Simulation summary

optB86b-vdW predicts that a (100) film of MoB (about 8 Å thick, with Fe for the outermost Mo) has a workfunction of 4.73 eV.

hybrid DFT (HSE06) gives a (100)-oriented surface of Sc4AsTe3 (I4/mmm, No. 139) (14.2 Å thick layer) a workfunction of 3.14 eV.